DFT results

crystal  space group  system  theory  remark  result
Co7PdNi2  P3m1  -  EAM (force field)  -  modulus of rigidity (Hill average) 60.78 GPa; Hill-averaged Young's modulus 163.7 GPa; C11 263.5 GPa; C12 154.6 GPa; C13 115.4 GPa; C33 299.6 GPa
CSi7  P-4m2  B substituting for Si (BSi) (site 2 of 4), 1 in 28  PBEsol  -  electronic DOS in a window of about ±0.4 eV centered on the Fermi energy 0.133 states/eV per atom
CsPdBr3  C2/c  -  LDA (VWN)  -  effective mass of electrons 0.78 m0
CuZn15  P-6m2  -  HSE06  doubtful  electronic DOS in a window of about ±0.4 eV centered on the Fermi energy 0.141 states/eV per atom
CsMg3CdAs3  Pmm2  -  B1WC  -  theoretical largest energy gap near the Fermi level 1.823 eV; theoretical E_LUMO − E_HOMO 1.823 eV
MgHf5Ir6(001) slab  Immm  19.6 Å film  PBEsol  -  electronic DOS in a window of about ±0.2 eV centered on the Fermi energy 0.618 states/eV per atom
Fr2TlRhF6  Fm-3m  -  PET-MAD-S 1.6 (machine-learned potential)  without LO-TO splitting  ω_max(Γ) 460 cm⁻¹
Zr3NbBi(100) slab  C2/m  10.9 Å film  HSE06  -  electronic DOS in a window of about ±0.2 eV centered on the Fermi energy 0.682 states/eV per atom
In7Te10  R32  -  HSE06  doubtful: it includes the strain energy of another functional's geometry  E_form -0.44 eV/atom
Ta5Mo3  C2/m  -  r²SCAN+SOC  -  electronic DOS in a window of about ±0.2 eV centered on the Fermi energy 0.777 states/eV per atom
Mo3VS3Se5  P3m1  Sb substituting for Se (Sb_Se) (site 4 of 5), 1 in 15  r2SCAN  doubtful: it includes the strain energy of another functional's geometry  energy of substitution 2.17 eV
In2Al2BAs5  R3m  Hf substituting for In (HfIn) (site 2 of 2), 1 in 8  r²SCAN+rVV10  doubtful  energy of substitution 0.19 eV
YFeCrSi2  I-4m2  -  PBEsol  -  total magnetic moment per atom 0.57 Bohr magnetons per atom
Pt3Al  P4/mbm  vanadium substituting for Pt (site 1 of 3), 1 in 24  PET-OMat-S (machine-learned potential)  doubtful: the cell's symmetry or starting geometry may have kept it from a lower structure  energy of substitution -0.02 eV
In3Al2P5  C2/m  Zn substituting for Al (ZnAl), 1 in 6  HSE06  doubtful: it includes the strain energy of another functional's geometry  energy of substitution 1.17 eV
BaMgZn2Ga2  P-3m1  -  PBEsol  -  electronic DOS in a window of about ±0.4 eV centered on the Fermi energy 0.435 states/eV per atom